Simulation summary

Mg₃VO₄ (space group Pm3̄m, #221) / r2SCAN+U / mean atomic volume: 10 Å³/atom
inverse spinel CuFe2O4 (space group Imma) / r2SCAN / density: 5.42 g/cm³ / crystal binding energy relative to isolated atoms: 4.91 eV per atom [lab value: CuFe2O4 (phase not stated): density 5.42 g/cm³ (X-ray density)]
double perovskite Ba₂ZnMoO₆ / r2SCAN / G: 63 GPa / Young's modulus: 165 GPa
TiCoRuGa (space group F-43m) / r2SCAN / formation energy per atom: -0.6 eV per atom
PbAl2O4 (space group Ama2) / DD-r2SCANH with spin-orbit coupling / DD-r²SCANH E_g(min. direct) − E_g(fundamental): 0.00 eV
Cu₁₆Cd₈Si₇PoTe₃₂ (space group P4̄2m, #111) / HSEsol / magnetic moment: 0.0 μB per atom
Cu15O8 (space group R-3m), (40-41) surface / r2SCAN / surface energy: 0.7 J m⁻²
Ta₂MoSi₆ (space group C222, #21) / r2SCAN+rVV10 / density: 8.27 g/cm³ / decomposition energy ΔE_d (compound minus competing phases): 27 meV per atom / crystal binding energy relative to isolated atoms: 6.19 eV per atom / total density of states (TDOS) at E_F: 0.27 per eV per atom
AlTaN2 (space group P63mc) / DD-RSH-CAM with spin-orbit coupling / theoretical difference between the lowest direct and fundamental band gaps (E_dir − E_g) in DD-RSH-CAM: 0.29 eV
ZnPtO₃ (space group R3̄, #148) / r2SCAN / magnetic moment: 0.0 μB per atom
Ni₂RuWRe₂O₁₁F (space group Amm2, #38) / r2SCAN / G: 90 GPa / Young's modulus: 235 GPa
Ba₃Ni₂Ge₂S₃ (space group I4/mmm, #139) / r2SCAN+rVV10 / mean atomic volume: 24 Å³/atom
NbGe2 (space group Pnma) / r2SCAN / mean atomic volume: 17 Å³/atom
RhIrSb (011) (space group Pnma, #62) / r2SCAN / surface energy: 1.2 J m⁻²
CuZn₂O₃ (010) (space group Imm2, #44) / r2SCAN / surface energy: 0.9 J m⁻²
Rb₂Zn₃S₄ (space group Ibam, #72) / r2SCAN / ion-clamped dielectric constant (r²SCAN): 4.26